C16H16N2O2S [P-1]
functional: r²SCAN+rVV10 shifted to the HSE06 gap
long-wavelength refractive index: 1.85
electronic dielectric constant: 3.42
refractive index at 589 nm: 1.93
birefringence in the long-wavelength limit: 0.440
birefringence value (Δn) at λ = 589 nm: 0.531
reciprocal dispersive power: 13

Ca<sub>2</sub>Au<sub>2</sub>BiSb [Pm, no. 6]
functional: r²SCAN+rVV10
atomic volume: 26.2 Å³/atom

Na<sub>5</sub>NpTe<sub>4</sub> [Immm, no. 71]
functional: r²SCAN+rVV10
abs(m<sub>spin</sub>) on Np (SOC): 3.75 μB

TaMo<sub>5</sub> [Cmmm, no. 65]
functional: DFT (r2SCAN)
remark: metallic, and in good metals electrons carry most of the heat
electronic part of the thermal conductivity at 300 K derived from the electrical resistivity via the W–F law: 120 W/(m K)
ratio of bulk modulus to shear modulus: 2.17
longitudinal elastic wave velocity (v<sub>l</sub>): 6.08 km/s
shear wave velocity: 3.25 km/s
mean sound velocity v<sub>m</sub>: 3.63 km/s
Debye temperature: 429 K
minimum lattice thermal conductivity κ<sub>min</sub>: 1.1 W/(m K)

Ca<sub>2</sub>YRuO<sub>6</sub> [Pc, no. 7]
functional: DFT (r2SCAN)
calculated band gap: 1.57 eV

Ba<sub>2</sub>Au<sub>3</sub>Ga<sub>4</sub>Sn [P-4m2, no. 115]
functional: DFT (r2SCAN)
calculated band gap: 0.00 eV

Mg<sub>30</sub>MnFeO<sub>32</sub> [P4/mmm, no. 123]
functional: hybrid DFT (HSE06)
magnitude of the largest Mn magnetic moment within atomic spheres: 4.20 μB
magnitude of the largest Fe magnetic moment within atomic spheres: 3.40 μB

Sr<sub>10</sub>Si<sub>6</sub>F [I-42m, no. 121]
functional: DFT (r2SCAN)
electric field gradient V<sub>zz</sub> at F: 0.80 ×10²¹ V/m²
fluorine electric field gradient (EFG) asymmetry parameter: 0.00